Computed values

Mg on Hf's site next to Ta on Hf's site in HfZrO4 (space group Pc) (polar orthorhombic phase, Hf and Zr in alternate (001) planes, charge 0, spin 1/2, about C1 symmetry, nucleus: Hf with 7 O at 2.02 to 2.27 Å, 2.27 Å from the atom with the most spin) was studied in PBEsol on HSE06 geometries (remark: the isotropic part lacks core polarization), where its isotropic hyperfine coupling constant of ¹⁷⁷Hf equals -13.7 MHz and its ¹⁷⁷Hf anisotropic hyperfine parameter b (A∥ = a + 2b) equals -0.55 MHz.
Within hybrid DFT (HSE06), the (Nb_{Hf} + S_{O}) complex in monoclinic hafnia (space group P21/c) (charge -1, spin 1, on the O site with 3 Hf at a mean 2.08 Å, about C1 symmetry, nucleus: Hf with 6 O at 2.03 to 2.26 Å and 1 S at 2.53 Å, 3.48 Å from the atom with the most spin) (remark: hardly checked against measurements for such a metal; the isotropic part lacks core polarization) is found to have an isotropic hyperfine coupling constant of ¹⁷⁷Hf of 13.8 MHz and a ¹⁷⁷Hf anisotropic hyperfine parameter b (A∥ = a + 2b) of 0.42 MHz.
Hf on Al's site next to Li on Al's site in wurtzite AlN (space group P63mc) (charge 0, spin 1/2, about C1 symmetry, nucleus: Hf with 5 N at 1.97 to 2.81 Å, part of the defect, 4.45 Å from the atom with the most spin) was studied in r²SCAN on HSE06 geometries (remark: the isotropic part lacks core polarization), where its isotropic hyperfine coupling constant of ¹⁷⁷Hf equals -0.51 MHz and its ¹⁷⁷Hf anisotropic hyperfine parameter b (A∥ = a + 2b) equals 0.53 MHz.
Within DD-PBE0 on HSE06 geometries, the (N_{O} + N_{O}) complex in hafnium silicate (HfSiO4) (space group I41/amd) (charge -1, spin 1/2, about C1 symmetry, nucleus: Hf with 2 N at 2.03 to 2.24 Å and 6 O at 2.15 to 2.36 Å, 2.24 Å from the atom with the most spin) (remark: this charge is never the stable one; the isotropic part lacks core polarization) is found to have an isotropic hyperfine coupling constant of ¹⁷⁷Hf of -20.5 MHz and a ¹⁷⁷Hf anisotropic hyperfine parameter b (A∥ = a + 2b) of -0.60 MHz.